First-principles data

LDA gives orthorhombic Sc₄Sb₃Se [Pmm2] a density of states within about 0.2 eV of the Fermi level of 0.431 states/eV per atom. HSE06 gives MgBeZnSe3 [P3m1] (remark: without LO-TO splitting) a highest zone-center phonon of 525 cm⁻¹. HSE06 gives monoclinic ZnGaAlS₂O₂ [C2] a calculated band gap of 2.51 eV. HSE06 gives rhombohedral BAl₃Sb₄ [R3m] (at a pressure of 1.5 GPa) a volume of 25.9 Å³ per atom.